First-principles data

Crystal; Case; Theory; Remark; E_B(O 1s) − mean E_B(O 1s, interior of defect-free a-SiO2 on the upper channel face) [eV]; Initial-state (ground-state) contribution to the O 1s CLS vs. the mean line in defect-free amorphous SiO2 on the upper face of the channel [eV]; Screening part of the O 1s core-level binding-energy shift vs. the average line in defect-free a-SiO2 on the channel's upper face [eV]
ZrO2/SiO2 on Si(001); "O atom (bonded to 2 Si at 1.60 to 1.68 Å with an angle of 146°; 2.5 Å from the defect's centre; at the Si/SiO2 interface at the channel's upper face) at interstitial H (charge +1; 0.9 Å into the Si from the Si/SiO2 interface at the channel's upper face) in a stack"; PBEsol ΔSCF on HSE06 geometries; "atoms' shifts narrowly missed their lab check; one small model of the interface; a final state kept from drawing electrons into an empty level"; -0.14; 0.86; -1.00